Mg2O4V (1 1 0) (I41/amd); r2SCAN+U; H2O adsorption energy at a metal or metalloid cation site: -0.95 eV; CO adsorption energy at a metal or metalloid cation site: -0.33 eV; relative energy of adsorption ΔE_ad(CO) − ΔE_ad(H2O) at a surface metal or metalloid ion: 0.62 eV
pyrochlore Gd2O7Ru2 (1 1 0); r2SCAN meta-GGA (remark: with the H2O split); H2O adsorption energy at a metal or metalloid cation site: -1.68 eV; relative energy of adsorption ΔE_ad(H2O) − ΔE_ad(NH3) at a surface metal or metalloid ion: -0.06 eV
MgMo2O4 (1 1 0) (Fd-3m), on: cation; r2SCAN+U (remark: with the H2O split); H2O adsorption energy at a metal or metalloid cation site: -2.63 eV; relative energy of adsorption ΔE_ad(CO) − ΔE_ad(H2O) at a surface metal or metalloid ion: 1.05 eV
La3O6V (1 1 0) (Cmc21); r2SCAN+U (remark: with the H2O split); H2O adsorption energy at a metal or metalloid cation site: -1.48 eV
scheelite-type CrO4Sr (0 0 1); r2SCAN+U; H2O adsorption energy at a metal or metalloid cation site: -0.68 eV; NH3 adsorption energy at a metal or metalloid cation site: -0.77 eV; relative energy of adsorption ΔE_ad(H2O) − ΔE_ad(NH3) at a surface metal or metalloid ion: 0.08 eV
brannerite-type CdO6V2 (1 0 -1); r2SCAN meta-GGA; H2O adsorption energy at a metal or metalloid cation site: -0.69 eV; NH3 adsorption energy at a metal or metalloid cation site: -0.91 eV; relative energy of adsorption ΔE_ad(H2O) − ΔE_ad(NH3) at a surface metal or metalloid ion: 0.22 eV
rhombohedral In2O3 (0001), on: cation; r2SCAN meta-GGA; H2O adsorption energy at a metal or metalloid cation site: -0.99 eV; NH3 adsorption energy at a metal or metalloid cation site: -1.22 eV; relative energy of adsorption ΔE_ad(H2O) − ΔE_ad(NH3) at a surface metal or metalloid ion: 0.24 eV
O8V3Zn (1 1 0) (Iba2); r2SCAN+U; H2O adsorption energy at a metal or metalloid cation site: -0.70 eV
ordered Sr0.75Ca0.25O (1 0 0) (Pm-3m); r2SCAN meta-GGA (remark: with the H2O split); H2O adsorption energy at a metal or metalloid cation site: -1.43 eV
Ba3Sb2O6 (P-1), (001) surface; r2SCAN meta-GGA; H2O adsorption energy at a metal or metalloid cation site: -0.65 eV; CO adsorption energy at a metal or metalloid cation site: -0.17 eV; relative energy of adsorption ΔE_ad(CO) − ΔE_ad(H2O) at a surface metal or metalloid ion: 0.48 eV
O9Sc4V2 (01-12) (P-3c1); r2SCAN+U (remark: with the H2O split); H2O adsorption energy at a metal or metalloid cation site: -1.48 eV; relative energy of adsorption ΔE_ad(H2O) − ΔE_ad(NH3) at a surface metal or metalloid ion: -0.28 eV
double perovskite Ca2CrO6W (0 1 0); r2SCAN+U; H2O adsorption energy at a metal or metalloid cation site: -1.38 eV; CO adsorption energy at a metal or metalloid cation site: -1.08 eV; relative energy of adsorption ΔE_ad(CO) − ΔE_ad(H2O) at a surface metal or metalloid ion: 0.29 eV
BiNiO4 (1 0 0) (I41md); r2SCAN+U (remark: with the H2O split); H2O adsorption energy at a metal or metalloid cation site: -1.42 eV; relative energy of adsorption ΔE_ad(H2O) − ΔE_ad(NH3) at a surface metal or metalloid ion: -0.07 eV
CrO4Zn (1 1 2) (Cmcm); r2SCAN meta-GGA; H2O adsorption energy at a metal or metalloid cation site: -0.82 eV; CO adsorption energy at a metal or metalloid cation site: -0.27 eV; relative energy of adsorption ΔE_ad(CO) − ΔE_ad(H2O) at a surface metal or metalloid ion: 0.55 eV
I6O18PtRb2 (10-11) (R-3); r2SCAN meta-GGA; H2O adsorption energy at a metal or metalloid cation site: -0.78 eV; CO adsorption energy at a metal or metalloid cation site: -0.18 eV; relative energy of adsorption ΔE_ad(CO) − ΔE_ad(H2O) at a surface metal or metalloid ion: 0.60 eV
Ti2Si2O7 (C2/m), (110) surface; r2SCAN meta-GGA; H2O adsorption energy at a metal or metalloid cation site: -1.02 eV; NH3 adsorption energy at a metal or metalloid cation site: -1.15 eV; relative energy of adsorption ΔE_ad(H2O) − ΔE_ad(NH3) at a surface metal or metalloid ion: 0.13 eV
Fe2TiO5 (Cmcm), (011) surface; r2SCAN+U; H2O adsorption energy at a metal or metalloid cation site: -1.09 eV; NH3 adsorption energy at a metal or metalloid cation site: -1.23 eV; relative energy of adsorption ΔE_ad(H2O) − ΔE_ad(NH3) at a surface metal or metalloid ion: 0.14 eV
FeO11PbV5 (0 1 0) (Cmc21); r2SCAN+U; H2O adsorption energy at a metal or metalloid cation site: -1.06 eV; CO adsorption energy at a metal or metalloid cation site: -0.60 eV; relative energy of adsorption ΔE_ad(CO) − ΔE_ad(H2O) at a surface metal or metalloid ion: 0.46 eV
MgO4V2 (0 0 1) (I41/a); r2SCAN+U; H2O adsorption energy at a metal or metalloid cation site: -0.77 eV; CO adsorption energy at a metal or metalloid cation site: -0.32 eV; relative energy of adsorption ΔE_ad(CO) − ΔE_ad(H2O) at a surface metal or metalloid ion: 0.46 eV
Cr2Li3O6V (2 0 -1) (C2/m); r2SCAN meta-GGA (remark: with the H2O split); H2O adsorption energy at a metal or metalloid cation site: -1.18 eV; relative energy of adsorption ΔE_ad(CO) − ΔE_ad(H2O) at a surface metal or metalloid ion: 0.74 eV
Ba2O4V (0 1 1) (P21/c), on: cation; r2SCAN+U (remark: with the H2O split); H2O adsorption energy at a metal or metalloid cation site: -1.40 eV; relative energy of adsorption ΔE_ad(CO) − ΔE_ad(H2O) at a surface metal or metalloid ion: 0.22 eV
Mg3MnO4 (1 0 0) (I4/mmm); r2SCAN+U; H2O adsorption energy at a metal or metalloid cation site: -0.65 eV; NH3 adsorption energy at a metal or metalloid cation site: -0.64 eV; relative energy of adsorption ΔE_ad(H2O) − ΔE_ad(NH3) at a surface metal or metalloid ion: -0.02 eV
alpha-Cu3O8V2 (0 1 1) (P-1); r2SCAN meta-GGA; H2O adsorption energy at a metal or metalloid cation site: -0.74 eV; CO adsorption energy at a metal or metalloid cation site: -0.72 eV; relative energy of adsorption ΔE_ad(CO) − ΔE_ad(H2O) at a surface metal or metalloid ion: 0.02 eV